Computed values

crystal & space group & case & functional & remark & result \\
\hline
monoclinic (P21/c) Hf0.5Zr0.5O2 with Y on 3.12% of the cation sites and F on 1.56% of the anion sites & - & stress-free, one quasi-random Zr16Hf15YO63F cell & r2SCAN+rVV10 & not checked against measurements & B$_{VRH}$ 179 GPa; modulus of rigidity (Hill average) 96 GPa \\
zinc blende GaP & F-43m & H$_{i}$ center, net spin 0 μB at charge +1 and 1 μB at charge 0, in a metastable form at charge +1 & DFT-HSE06 & one charge is never the lowest (negative U); such values missed their lab check & relaxation energy in charge state +1, from the equilibrium geometry of charge state 0 0.38 eV; electron–phonon coupling strength (Huang–Rhys factor) in charge state +1, from the geometry of charge state 0 23; accepting-mode phonon energy ħΩ for charge state +1, along the +1/0 configuration coordinate 16 meV; relaxation energy in charge state 0, from the equilibrium geometry of charge state +1 0.41 eV; electron–phonon coupling strength (Huang–Rhys factor) in charge state 0, from the geometry of charge state +1 23; accepting-mode phonon energy ħΩ for charge state 0, along the +1/0 configuration coordinate 17 meV \\
WF6 adsorbed on bare α-Al2O3(1-102) & - & coverage 0.82 per nm², intact & r2SCAN+rVV10 & not checked against measurements; partly dissociated, with a bond stretched by over 18%; a bond of the surface opens & adsorption energy (negative if bound) -3.39 eV \\
P on Ge's site with added H near the interface of pseudomorphic Si0.5Ge0.5 on Si(001) & - & 3.5 Å into the Si0.5Ge0.5 from interface 1 & DFT-HSE06 & one site in one model & integrated spin density in charge state +1 1 μ_B; largest atomic Hirshfeld spin population, on Ge, charge state +1 0.30 μ_B \\
reaction Si(OH)$_3$-Si(SiH$_3$)$_3$ + H2O (Si-Si cleavage, aqueous, Si cluster model) & - & 3 further explicit waters, in pure water, associative path & LC-ωPBE-D3(BJ)/SMD//B3LYP-D4 & this method missed its lab check; in ωB97M-V/SMD it lies below a neighboring minimum, so is no barrier from that side & ΔG of TS1 for Si-O bond formation at 25 °C with respect to the separate reactants 62.5 kJ/mol \\
vacancy on an O site with H incorporated, near the interface of Al$_2$O$_3$ on InP(001) with In termination & - & 0.1 Å into the amorphous Al2O3 from interface 1, the upper cation-terminated (001) face of InP against Al2O3 & DFT-HSE06 & one site in one model; the passivant doesn't stay bonded at the defect; a nearby site is lower; a lower state of another sort isn't counted; includes a wider rearrangement of the stack; this method missed its lab check & +3/+1 trap level above the InP valence band edge 0.95 eV \\
amorphous 3:2:1 indium-gallium-zinc oxide & - & O atom (bonded to 1 In and 3 Ga; to 3 Ga without the defect; 2.56 Å from the defect) at interstitial H (charge -1; as a hydroxyl; nearest metals Ga at 2.5 Å, Ga at 2.6 Å, Ga at 2.6 Å, In at 2.8 Å and In at 2.8 Å) & HSE06 on r2SCAN geometries & such values missed their lab check; a learned potential made the glass; it may ionize in a larger cell; metals trap two of the electrons, and in HSE06 such forms are almost never as stable as charge +1; includes a lasting rearrangement of the glass & C_Q (e²qQ/h) of ¹⁷O -3.39 MHz \\
bare Rh(111) & - & Cl atom (in Cl2OW; bonded to W, and to Rh of the surface) of reacted WOCl4 (split into Cl2OW (on Rh) and 2 × Cl (on Rh)), coverage 1.01 per nm² & PBEsol ΔSCF on r2SCAN+rVV10 geometries & its lab check passed, but had no case like this; other products may be lower & Cl 2p3/2 BE (vs. E$_F$, one-point calibration to experiment) 198.86 eV \\